Compound  Space group  Functional  Remark  Result
Sc2InBN4  #6  r²SCAN  without LO-TO splitting  highest phonon wavenumber at q = 0 (without LO–TO splitting) 1124 cm⁻¹
Mg3ZnS3Te  #6  r²SCAN  -  volume per atom 24.2 Å³/atom
Ta2CrCo  #139  optB86b-vdW  -  density of states N(E) averaged over approximately EF ± 0.4 eV 0.758 states/eV per atom; spin polarization near EF 23.20 %; maximum local spin moment 0.955 μB
Ba2InPO6  #225  GGA-PBEsol  -  lowest optical phonon frequency at Γ (imaginary shown as negative) 139.0 cm⁻¹; refractive index difference ne − no 0.000